Simulation summary

Crystal; System; Functional; Remark; Result
V_O+2H complex in a-GaZnO (Ga:Zn = 1:5); mean value over the sites; HSE06 (relaxed in HSE06); "a learned potential made the glass; not checked against measurements"; "lowest elementary-step migration energy of metal-bound H to another metal, charge 0 0.79 eV; lowest single-step barrier from two metal-bound H atoms to one metal-bound H and a hydroxyl in charge state 0 1.76 eV; minimum single-hop activation energy for 2 M–H → H2 (q = 0) 2.08 eV"
interstitial O in non-crystalline Ga2O3; mean over 4 sites with 4 Ga around the defect's anion; HSE06; "a learned potential made the glass; not checked against measurements; a lower hop is often missed"; lowest single-hop barrier (charge -2, the spare oxide ion moves on) 0.93 eV
interstitial H in amorphous In-Ga-Sn-Zn oxide (In:Ga:Sn:Zn = 2:1:1:2); mean over sites; HSE06; "a learned potential made the glass; not checked against measurements; in r2SCAN it would probably ionise first at some sites"; lowest elementary-step migration energy of metal-bound H to another metal, charge -1 0.98 eV
O_i in a-In-Ga-Zn-O (In:Ga:Zn = 3:1:1); mean value over the sites; r2SCAN; "a learned potential made the glass; not checked against measurements; it may sooner change its charge at most sites; a lower hop is often missed"; "lowest single-hop barrier (charge -2, the spare oxide ion moves on) 0.88 eV; lowest single-hop barrier (charge 0, the O-O bond passes to another pair of O) 1.03 eV"
O_i in a-In-Ga-Zn-O (In:Ga:Zn = 1:2:1); mean value over the sites; DD-PBE0; "a learned potential made the glass; not checked against measurements; it may sooner change its charge at some sites; a lower hop is often missed"; lowest single-hop barrier (charge -2, the spare oxide ion moves on) 0.93 eV
interstitial O in amorphous In-Zn-O with an In/Zn atomic ratio of 2/1; mean over 3 sites with 4 In around the defect's anion; HSE06; "a learned potential made the glass; not checked against measurements; it may sooner change its charge at most sites; a lower hop is often missed"; lowest single-hop barrier (charge -2, the spare oxide ion moves on) 1.18 eV
vacant O site in amorphous Sn–Zn oxide (Sn:Zn = 1:1); site-averaged (3 sites), O site coordinated by 2 Sn + 2 Zn; HSE06; "a learned potential made the glass; not checked against measurements"; minimum single-hop barrier for vacancy migration, q = +2 0.59 eV
H-occupied O vacancy in amorphous In-Ga oxide with In:Ga = 1:5; averaged over 10 sites surrounded by 3 Ga; HSE06; "a learned potential made the glass; not checked against measurements"; min. single-hop energy barrier for hydroxyl formation from H bound to metal, charge state +1 1.28 eV
molecule of N2 occupying an interstice in an amorphous oxide of Ga and Zn in the atomic ratio 5:1; mean of void-adjacent sites; HSE06 (relaxed in HSE06); "a learned potential made the glass; not checked against measurements; a lower hop is often missed; one hop doesn't show how mobile it is"; smallest site-to-site hopping barrier of N2 (one hop, charge 0) 1.82 eV
Cl occupying the oxygen site in amorphous 4:1:1 In-Ga-Zn oxide; mean value over the sites; r2SCAN; "a learned potential made the glass; not checked against measurements; a lower hop is often missed; one hop doesn't show how mobile it is; the sites that gave a value needn't be typical"; minimum Cl jump barrier, charge state +1 1.10 eV
F_O defect in a-Ga-Zn-O (Ga/Zn = 1/2); mean value over the sites; HSE06 (relaxed in HSE06); "a learned potential made the glass; not checked against measurements; a lower hop is often missed; one hop doesn't show how mobile it is; the sites that gave a value needn't be typical"; minimum F jump barrier, charge state +1 1.74 eV
interstitial H in amorphous In-Nb-O with an In/Nb atomic ratio of 5/1; mean value over the sites; HSE06; "a learned potential made the glass; not checked against measurements"; lowest single-hop barrier, charge +1, proton hopping to another O 0.67 eV
one H substituting for O in amorphous In-Ga-Sn oxide (In:Ga:Sn = 4:1:1); mean value over the sites; r2SCAN; "a learned potential made the glass; not checked against measurements; in r2SCAN it would probably ionise first at some sites"; "min. single-hop energy barrier for hydroxyl formation from H bound to metal, charge state +1 1.02 eV; lowest elementary-step migration energy of metal-bound H to another metal, charge +1 1.80 eV"
Cl occupying the oxygen site in amorphous 2:1:2 In-Ga-Zn oxide; mean value over the sites; r2SCAN; "a learned potential made the glass; not checked against measurements; a lower hop is often missed; one hop doesn't show how mobile it is; the sites that gave a value needn't be typical"; minimum Cl jump barrier, charge state +1 1.38 eV
Cl_O defect in a-In-Zn-O (In/Zn = 1/2); mean value over the sites; DD-PBE0; "a learned potential made the glass; not checked against measurements; a lower hop is often missed; one hop doesn't show how mobile it is"; minimum Cl jump barrier, charge state +1 1.94 eV
fluorine substituting for oxygen in amorphous InGaZnO4 generated with a cooling rate of 270 K/ps; mean value over the sites; DD-PBE0; "a learned potential made the glass; not checked against measurements; a lower hop is often missed; one hop doesn't show how mobile it is"; minimum F jump barrier, charge state +1 1.33 eV
vacant O site in amorphous In–Zn oxide (In:Zn = 1:3); site-averaged (8 sites), O site coordinated by 1 In + 3 Zn; HSE06; "a learned potential made the glass; not checked against measurements"; minimum single-hop barrier for vacancy migration, q = +2 0.57 eV
an interstitial O2 molecule in amorphous Ga-Zn oxide (Ga:Zn = 1:1); mean over sites beside voids; DD-PBE0; "a learned potential made the glass; not checked against measurements; it may sooner change its charge at most sites; a lower hop is often missed; one hop doesn't show how mobile it is"; smallest site-to-site hopping barrier of O2 (one hop, charge 0) 1.27 eV
F on O's site in amorphous In-Ga-Zn oxide (In:Ga:Zn = 2:1:1); mean over sites; HSE06; "a learned potential made the glass; not checked against measurements; a lower hop is often missed; one hop doesn't show how mobile it is"; minimum F jump barrier, charge state +1 1.87 eV
O_i in a-In-Ga-Zn-O (In:Ga:Zn = 10:1:1); mean value over the sites; HSE06 (relaxed in HSE06); "a learned potential made the glass; not checked against measurements; it may sooner change its charge at most sites; a lower hop is often missed"; lowest single-hop barrier (charge 0, the O-O bond passes to another pair of O) 1.47 eV
one H substituting for O in amorphous In-Al-Zn oxide (In:Al:Zn = 3:1:2); mean value over the sites; HSE06 (relaxed in HSE06); "a learned potential made the glass; not checked against measurements; in r2SCAN it would probably ionise first at some sites"; "lowest elementary-step migration energy of metal-bound H to another metal, charge +1 1.35 eV; min. single-hop energy barrier for hydroxyl formation from H bound to metal, charge state +1 1.00 eV"